Computed values

Task: estimate the rev-vdW-DF2//r²SCAN+rVV10 result for the reaction WF6 → WF5* + F* at a full inhibitor layer of acetic acid (bound by AcOH + OH* → C2H3O2* + H2O; 3.4 per nm²), less one molecule per cell, on amorphous SiO2 with 4.1 OH per nm² (1.45 nm² cell) (remark: not checked against measurements; one patch of a glass that a learned potential made; the slab has a lower form).
Answer: transition-state energy relative to the separated reactants 1.03 eV, activation energy from the adsorbed state 1.28 eV, shift of the transition-state energy by the inhibitor, inhibited less uninhibited surface, each at its best site 0.49 eV and reaction energy with the products still adsorbed, referenced to the separated reactants 0.02 eV